Simulation summary

| crystal | symmetry | case | functional | remark | result |
|---|---|---|---|---|---|
| FePd6 | R-3m | - | r2SCAN | the magnetic order is undecided | maximum local magnetic moment 3.60 Bohr magnetons; magnetisation μ$_{0M}$ 0.54 T; abs(P(E$_F$)) 2 %; ferromagnetic stabilization energy relative to the lowest competing magnetic order 2 meV per magnetic atom |
| SrCu2GeSe4 | Ama2 | - | r2SCAN | - | formation energy of the most stable exchange antisite pair 1.70 eV |
| In$_2$SnS | I$\bar{4}$2d, tetragonal | interstitial Li atom ($\mathrm{Li_{i}}$) | a hydrogen-like model (on r2SCAN+rVV10's band mass) | a hydrogen-like estimate | E$_C$ − E$_D$ 0.00 eV; deepest defect level measured from the nearest band edge 0.00 eV |
| Y5AsTe4 | I4/mmm | - | r2SCAN+rVV10 | - | calculated density 6.09 g/cm³; formation energy ΔE$_{cp}$ relative to the most competing phases 35 meV per atom; E$_{coh}$ 5.11 eV atom⁻¹; density of states at the Fermi energy 0.40 per eV per atom |
| SrGaN | P2$_1$/m, monoclinic | no spin | r2SCAN | - | volume 19 Å^3/atom |
| BaSr$_3$Ti$_4$O$_{12}$ | I4mm, tetragonal | interstitial H atom ($\mathrm{H_{i}}$) | derived from HSE06, and from a hydrogen-like model (on r2SCAN's band mass), and from the study of a defect (r2SCAN, against HSE06's band edges) | - | ΔE$_f$(H⁺) for E$_F$ at the donor level of hydrogen 2.16 eV |
| Rh$_3$Ge$_4$ | Pnma, orthorhombic | - | r2SCAN | - | formation energy per atom -0.5 eV atom⁻¹ |
| Ti2ZnSi4 | Cmcm | - | r2SCAN | - | average formation energy E$_f$ for a vacancy set 0.32 eV |